gas-phase dissociation Sb(OH)(OiPr)2⁻ → Sb(OiPr)2⁻ + OH by ωB97M-V//ωB97X-D3(BJ) (remark: not checked against measurements) → energy change on dissociation at 0 K 2.90 eV
Al2Cu in I4/mcm, no. 140, free-standing (100) slab, 0.8 nm thick,, atomic layers: 8, termination: Al on both faces, as-cut spacing to next Al layer: 1.09 Å, adsorbate: ordered H on top face, coverage: 3.5 atoms/nm², temperature: 300 K, transport direction: [010] by RPBE on rescaled r²SCAN geometries (remark: not checked against measurements) → conductance per unit width in the ballistic limit (Fermi energy shifted by -0.2 eV) 7.16 G₀/nm, conductance per unit width in the ballistic limit (Fermi energy shifted by -0.1 eV) 7.42 G₀/nm, conductance per unit width in the ballistic limit (Fermi energy shifted by +0.1 eV) 7.08 G₀/nm, conductance per unit width in the ballistic limit (Fermi energy shifted by +0.2 eV) 7.25 G₀/nm
corundum (Al2O3), magnesium–carbon defect pair (Mg_Al–C_Al), charge +1, spin 1/2, about C1 symmetry, nucleus: O with 4 Al at 1.87 to 2.02 Å, 2.49 Å from the atom with the most spin by hybrid DFT (HSE06) → ¹⁷O principal hyperfine coupling constant (smallest in magnitude) 0.67 MHz, intermediate-magnitude principal value of the ¹⁷O hyperfine tensor 0.77 MHz, oxygen-17 hyperfine interaction tensor eigenvalue farthest from zero -55.6 MHz, core-polarization contribution to the ¹⁷O isotropic hyperfine coupling constant 15.5 MHz
an extra Ag atom in borosilicate glass with four B to 15 Si, charge +1, mean over cells by DD-PBE0 on r²SCAN geometries (remark: not checked against measurements; the glass is a bond-switching model) → ΔE‡ for 10 Å migration from the lowest-energy site 0.42 eV
gaseous Al(CH2Ph)Cl2, name: (benzyl)dichloroaluminium by G0W0@ωB97X-D3(BJ)//ωB97X-D3(BJ) (remark: not checked against measurements) → vertical ionization energy from occupied level 2 (counted from the HOMO, degenerate levels as one) 9.4 eV, vertical ionization energy from occupied level 3 (counted from the HOMO, degenerate levels as one) 11.4 eV, vertical ionization energy from occupied level 4 (counted from the HOMO, degenerate levels as one) 11.8 eV, vertical ionization energy from occupied level 5 (counted from the HOMO, degenerate levels as one) 12.0 eV, vertical ionization energy from occupied level 6 (counted from the HOMO, degenerate levels as one) 12.4 eV, vertical ionization energy from occupied level 7 (counted from the HOMO, degenerate levels as one) 12.4 eV
reaction Ni(dmap)2* → Ni(CH3N(CH3)CH2C(CH3)O)(dmap)* + H* on Al/Ni-terminated NiAl(110) precovered with 2.4 CH3 per nm², 1.64 nm² cell, dmap: 1-dimethylamino-2-propoxide by harmonic transition-state theory on r²SCAN+rVV10//rev-vdW-DF2 (remark: the same calculation in rev-vdW-DF2 missed its lab check on clean surfaces' barriers; may be too fast, as any rise to the separated fragments isn't counted) → base-10 logarithm of the forward reaction rate constant in s⁻¹ at 200 °C 1.1, base-10 logarithm of the forward reaction rate constant in s⁻¹ at 300 °C 3.2, base-10 logarithm of the forward reaction rate constant in s⁻¹ at 400 °C 4.7
(0001) face of beta-Si3N4 bearing 6.0 NH2 and 6.0 NH species per square nanometre, surface N atom (bonded to H and Si, and to Zr of the adsorbate; accepting an H bond from N; 0.1 Å above the adsorbate-free surface's top heavy atom) beside the adsorbed product of the step N-Zr(NEtMe)3* + NH3 → N-Zr(NH2)(NEtMe)2* + HNEtMe (earlier: Zr(NEtMe)4 binds at N-H and loses NEtMe as HNEtMe), 0.67 nm⁻² coverage by r²SCAN on r²SCAN+rVV10 geometries (remark: the product may have lower forms) → Bader atomic charge q(N) in the electronic ground state -1.81 e, Bader charge on N in the core-hole state, including the charge of the hole -1.48 e
amorphous In-Zn mixed oxide with a molar In-to-Zn ratio of 1:1, O atom (bonded to 2 In and 2 Zn; 3.85 Å from the defect) at an O vacancy holding one H (charge +1; as H on metal; the missing O was bonded to 1 In and 3 Zn; nearest metals In at 1.8 Å, Zn at 2.1 Å, Zn at 2.3 Å, Zn at 3.1 Å and Zn at 3.3 Å) by HSE06 on r²SCAN geometries (remark: such values missed their lab check; a learned potential made the glass; includes a lasting rearrangement of the glass) → ¹⁷O NMR quadrupolar coupling parameter C_Q -1.86 MHz